DFT results

* CsRbInBr$_5$ in Pmmm: DFT-PBEsol (remark: doubtful: the cell and its end members may not have kept one structure) formation energy referenced to the P4/mmm phases of Cs$_2$InBr$_5$ and Rb$_2$InBr$_5$ 0.056 meV/atom